{"formula": "SiSe2", "sg": "No. 14", "expt.": "SiSe2 (phase not stated): density 3.665 g/cm³, cohesive energy 3.61 eV per atom (heats of formation)", "xc": "r2SCAN+rVV10", "density [g/cc]": 3.80, "ΔE vs. competing phases [meV/atom]": -500, "cohesion energy [eV per atom]": 3.91}
{"formula": "Ti2MoCu", "sg": "No. 123", "xc": "r2SCAN meta-GGA", "density [g/cc]": 7.03, "ΔE vs. competing phases [meV/atom]": 8, "cohesion energy [eV per atom]": 4.85, "N(EF) [per eV per atom]": 0.91}
{"formula": "Hf2Co", "sg": "No. 140", "xc": "r2SCAN meta-GGA", "density [g/cc]": 12.85, "ΔE vs. competing phases [meV/atom]": 63, "cohesion energy [eV per atom]": 6.03, "N(EF) [per eV per atom]": 0.67}
{"formula": "HfZrSb", "sg": "No. 62", "xc": "r2SCAN meta-GGA", "density [g/cc]": 9.72, "ΔE vs. competing phases [meV/atom]": 3, "cohesion energy [eV per atom]": 5.51, "N(EF) [per eV per atom]": 0.75}
{"formula": "LiCdPS4", "sg": "No. 82", "xc": "r2SCAN meta-GGA", "density [g/cc]": 2.80, "ΔE vs. competing phases [meV/atom]": -3, "cohesion energy [eV per atom]": 3.30}
{"formula": "Ca3Zn2Ge3", "sg": "Cmcm", "xc": "r2SCAN meta-GGA", "density [g/cc]": 4.54, "ΔE vs. competing phases [meV/atom]": 49, "cohesion energy [eV per atom]": 3.22, "N(EF) [per eV per atom]": 0.08}
{"formula": "Ba3Cr2WO9", "sg": "P63/mmc", "xc": "r2SCAN meta-GGA", "density [g/cc]": 7.10, "ΔE vs. competing phases [meV/atom]": -51, "cohesion energy [eV per atom]": 5.96}
{"formula": "Magnéli phase V5O9", "sg": "P-1", "xc": "r2SCAN+U", "density [g/cc]": 4.67, "ΔE vs. competing phases [meV/atom]": 1, "N(EF) [per eV per atom]": 0.12}
{"formula": "NaAlS2", "sg": "No. 122", "xc": "r2SCAN+rVV10", "density [g/cc]": 2.14, "ΔE vs. competing phases [meV/atom]": 5, "cohesion energy [eV per atom]": 4.17}
{"formula": "BaP3", "sg": "No. 12", "xc": "r2SCAN+rVV10", "density [g/cc]": 3.89, "ΔE vs. competing phases [meV/atom]": -41, "cohesion energy [eV per atom]": 4.07}
{"formula": "NaMgBO3", "sg": "C2/c", "xc": "r2SCAN meta-GGA", "density [g/cc]": 2.97, "ΔE vs. competing phases [meV/atom]": -5, "cohesion energy [eV per atom]": 5.54}
{"formula": "VO2(B)", "expt.": "density 4.05 g/cm³ (VO2(B))", "xc": "r2SCAN+U", "density [g/cc]": 4.03, "N(EF) [per eV per atom]": 0.25}
{"formula": "orthorhombic CaMoO3", "expt.": "density 5.171 g/cm³ (perovskite type, X-ray cell volume)", "xc": "r2SCAN+U+rVV10", "density [g/cc]": 5.14, "ΔE vs. competing phases [meV/atom]": 6}
{"formula": "AgSn4Se8", "sg": "No. 166", "xc": "r2SCAN+rVV10", "density [g/cc]": 5.95, "ΔE vs. competing phases [meV/atom]": 2, "cohesion energy [eV per atom]": 3.36, "N(EF) [per eV per atom]": 0.16}
{"formula": "rock salt KI", "expt.": "density 3.12 g/cm³ (293 to 298 K), cohesive energy 125.1 kcal/mol", "xc": "r2SCAN meta-GGA", "density [g/cc]": 3.09, "ΔE vs. competing phases [meV/atom]": -274, "cohesion energy [eV per atom]": 2.76}
{"formula": "NaBa2Al2H11", "sg": "No. 139", "xc": "r2SCAN meta-GGA", "density [g/cc]": 2.72, "ΔE vs. competing phases [meV/atom]": 26, "cohesion energy [eV per atom]": 2.77}
{"formula": "Zn2Mn3O8", "sg": "P63mc", "expt.": "Zn2Mn3O8 (ordered spinel): density 5.06 g/cm³ (X-ray density)", "xc": "r2SCAN+U", "density [g/cc]": 5.31, "ΔE vs. competing phases [meV/atom]": 14}
{"formula": "β-TeO3", "expt.": "density 5.08 g/cm³ (288 to 298 K)", "xc": "r2SCAN meta-GGA", "density [g/cc]": 6.32, "ΔE vs. competing phases [meV/atom]": -52, "cohesion energy [eV per atom]": 3.63}
{"formula": "zinc blende InAs", "sg": "No. 216", "expt.": "density 5.67 g/cm³ (cubic, 298 K), cohesive energy 3.13 eV per atom (zincblende)", "xc": "r2SCAN+rVV10", "density [g/cc]": 5.60, "ΔE vs. competing phases [meV/atom]": -274, "cohesion energy [eV per atom]": 3.21}
{"formula": "fluorite-type UN2", "expt.": "density 11.73 g/cm³ (face-centred cubic)", "xc": "r2SCAN meta-GGA", "density [g/cc]": 12.12, "ΔE vs. competing phases [meV/atom]": -37, "cohesion energy [eV per atom]": 6.57}
{"formula": "Y2S3", "sg": "No. 167", "expt.": "Y2S3 (P21/m): density 3.82 g/cm³, cohesive energy 5.91 eV per atom (heats of formation)", "xc": "r2SCAN meta-GGA", "density [g/cc]": 3.58, "cohesion energy [eV per atom]": 5.81}
{"formula": "LaScGe", "sg": "No. 139", "xc": "r2SCAN meta-GGA", "density [g/cc]": 5.45, "ΔE vs. competing phases [meV/atom]": -33, "N(EF) [per eV per atom]": 0.51}
{"formula": "CaIn3", "sg": "No. 221", "xc": "revTPSS", "density [g/cc]": 6.44, "N(EF) [per eV per atom]": 0.41}
{"formula": "AcSb", "sg": "No. 225", "xc": "r2SCAN+rVV10", "density [g/cc]": 7.46, "ΔE vs. competing phases [meV/atom]": -331, "cohesion energy [eV per atom]": 4.82}